We ran Boltzmann equation in r²SCAN+U on NaFeSnO4 [Pnma] (temperature: 300) and found that its r2SCAN+U average phonon linewidth-to-frequency ratio at 300 K is 2.1 % and its proportion of κ_lat due to intermode phonon tunnelling at 300 K (Boltzmann transport, r²SCAN+U) is 6.95 %.
We ran linear response in r²SCAN on Ti3C2As [P63/mmc, #194] and found that its electron-phonon coupling strength is 0.85.
We ran r²SCAN, quasi-harmonic to first order on ZnScGaO4 [P4122] and found that its average linear CTE at 300 K (r2SCAN) is 6.9 ×10⁻⁶ K⁻¹, its mean αL (r²SCAN, 300–1000 K) is 8.4 ×10⁻⁶ K⁻¹, its Grüneisen γ (300 K, r²SCAN) is 1.261 and its constant-volume thermal pressure coefficient at 300 K from the r2SCAN functional is 3.61 MPa/K.
We ran HSE06 on CuCd2AlS4 [Cm] and found that its ΔHf is -0.8 eV atom⁻¹.